DFT results

SevenNet-0 (machine-learned potential) gives HfZrMoGa (space group P4mm, #99) an incompressibility of 134 GPa.
PBEsol+DMFT predicts that Na2NiPd2 (space group C2/m) has a largest long-lived d-shell local moment in the paramagnetic state of 0.966 Bohr magnetons and a largest instantaneous d-shell moment m_inst of 1.044 Bohr magnetons.
GGA-PBEsol gives ZnPdCuSn (space group I-4m2, #119) (remark: without LO-TO splitting) a highest optical phonon frequency at Γ of 190 cm⁻¹.
SOGGA11 gives TiAg₅ (space group P-62m, #189) (fixed ScAg₅ cell) an average DOS within approximately ±0.2 eV of the Fermi level of 0.912 states/eV per atom.